Simulation summary

r2SCAN gives Fe_Co in TiCoSi (P6̄2m) (on 1 of 9 sublattice sites) a density of states within about 0.4 eV of the Fermi level of 0.613 states/eV per atom.

HSE06+D3(BJ) gives Zn_Ta (14-fold site) in Ta₂Se (P4/nmm) (on 1 of 16 sublattice sites) a density of states within about 0.4 eV of the Fermi level of 0.355 states/eV per atom.

PBEsol gives O_C (site 1 of 2) in Ti₂CN (P1̄) (on 1 of 6 sublattice sites) a density of states within about 0.4 eV of the Fermi level of 0.353 states/eV per atom.

r2SCAN+SOC predicts that a neutral Rh vacancy in a sheet of Nb2RhS6 (45-atom cell) has a density of states within about 0.4 eV of the Fermi level of 0.387 states/eV per atom.

HISS predicts that Hᵢ (q = 0) in CaNi₅ (P6/mmm) (supercell size: 36 atoms) has a density of states within about 0.4 eV of the Fermi level of 0.215 states/eV per atom, a spin polarisation near the Fermi level of -16.51 %, a net spin moment of the cell of 21.57 μB and a largest spin moment on one atom of 0.929 μB.

r2SCAN gives IrNi₅ (C2/m) a density of states within about 0.4 eV of the Fermi level of 1.108 states/eV per atom, a spin polarisation near the Fermi level of -61.02 % and a largest spin moment on one atom of 0.878 μB.

r2SCAN+rVV10 predicts that V_Fe (q = 0) in Ba₃Fe₂BiO₉ (P3̄m1) (supercell size: 30 atoms) has a density of states within about 0.4 eV of the Fermi level of 0.279 states/eV per atom, a spin polarisation near the Fermi level of 26.26 %, a net spin moment of the cell of 10.06 μB and a largest spin moment on one atom of 3.384 μB.

HSE06 predicts that Vac_Ir (q = 0) (site 2 of 4) in V₂Ir₉Ni (P4/mmm) (supercell size: 48 atoms) has a density of states within about 0.4 eV of the Fermi level of 0.602 states/eV per atom.